Computed values

orthorhombic AlNiRhMn (Pmmm) / DFT-LDA / elastic Debye temperature: 435.7 K
orthorhombic Al3In2PAs4 (Imm2) / PET-OMat-S (machine-learned potential) / elastic Debye temperature: 319.4 K